Hf3Zr2N5 (C2/m), -3% uniaxial strain along [100] by AM05 => density of states N(E) averaged over approximately E_F ± 0.2 eV 0.307 states/eV per atom
AlB₃N₂As₂ (Pmm2), pressure: 4 GPa by PBEsol+SOC (remark: doubtful) => hole effective mass (harmonic mean over directions) 0.349 m0
Au₂Na₂SeTe (P4mm) by PET-OMat-S (machine-learned potential) => V/N 24.1 Å^3/atom
TiHfPb₂O₆ (Pmm2) by PBE (remark: doubtful) => hole effective mass (harmonic mean over directions) 0.513 m0